Simulation summary

We ran r2SCAN on anti-CdI2-type Ta₂C (-2.4% isotropic strain within the (0001) plane) (remark: doubtful: it includes the strain energy of another functional's geometry) and found that its energy relative to the unstrained structure is 43.57 meV atom⁻¹.
When hexagonal NaNbSe₂ (P6₃/mmc, hexagonal) is calculated with optB88-vdW, the bulk modulus K is 67 GPa.
We ran PET-OMat-S (machine-learned potential) on TiPt2PdSi4 (Pm) (-1.5% biaxial strain in the (001) plane) and found that its energy relative to the unstrained structure is 4.512 meV atom⁻¹ and its mean in-plane normal stress in the tension-positive convention is -3.157 GPa.
When PdReSe2Te2 (Pm) (on the lattice of PtReSe2Te2) is calculated with r²SCAN+rVV10, the ⟨dNN⟩ is 2.554 angstrom and the average distance from the Pd site to its 6 nearest neighbors is 2.646 angstrom.
We ran PBE+U on EuY2Ni (Pnma) and found that its E_f is -0.12 eV per atom.
We ran PBEsol on Ir5PdGe2Si (Amm2) (at 3 GPa) and found that its V/N is 14.3 Å3/atom.
We ran PBEsol on rhombohedral Bi₃Sb (R3m, rhombohedral) and found that its V/N is 33.3 Å3/atom.
We ran PET-MAD-S 1.6 (machine-learned potential) on monoclinic ZrHfSiO₆ (P2, monoclinic) (at 1 GPa) and found that its V/N is 20.4 Å3/atom.
When trigonal In₃AlGa₂P₆ (P31m, trigonal) (-1% isotropic strain within the (0001) plane) is calculated with PBEsol, the hole effective mass mh* harmonically averaged over directions is 0.246 m_0, the energy relative to the unstrained structure is 2.255 meV atom⁻¹ and the mean in-plane normal stress in the tension-positive convention is -1.627 GPa.
We ran PET-MAD-S 1.6 (machine-learned potential) on trigonal TaNb₂P₃ (P3m1, trigonal) (remark: without LO-TO splitting) and found that its maximum zone-center phonon frequency (no LO-TO splitting) is 456 1/cm.
We ran PBE on monoclinic Co₂Pd₃Ni₃Ge₈ (Pm, monoclinic) (-0.8% isotropic strain within the (100) plane) and found that its density of states N(E) averaged over approximately EF ± 0.4 eV is 0.378 states/eV per atom, its energy relative to the unstrained structure is 1.063 meV atom⁻¹ and its mean in-plane normal stress in the tension-positive convention is -1.388 GPa.
When ReO3-type WO₃ (+3% uniaxial strain parallel to [111]) is calculated with PET-MAD-S 1.6 (machine-learned potential), the lowest optical-branch frequency at the BZ center (negative for an imaginary mode) is -261.1 1/cm.
When AlB2N3 (P63/mmc) (at 6 GPa) is calculated with PBE0@PBE, the calculated bandgap energy is 3.93 eV.
We ran SevenNet-0 (machine-learned potential) on In2GaBAs4 (Pm) (remark: without LO-TO splitting) and found that its maximum zone-center phonon frequency (no LO-TO splitting) is 545 1/cm.
When MnNi3N (P4/mmm) is calculated with SevenNet-l3i5 (machine-learned potential), the Voigt–Reuss–Hill shear modulus is 53.35 GPa, the Hill Young's modulus EH is 139.5 GPa, the second-order elastic constant C11 is 269.1 GPa, the second-order elastic constant C12 is 122.7 GPa, the second-order elastic constant C13 is 34.63 GPa and the second-order elastic constant C33 is 201.8 GPa.
When trigonal SiC (P3m1, trigonal) (+1.12% [0001]/[11̄00] shear strain) is calculated with GFN1-xTB (tight binding), the energy relative to the unstrained structure is 0.513 meV atom⁻¹ and the shearing stress (τ) is 1.293 GPa.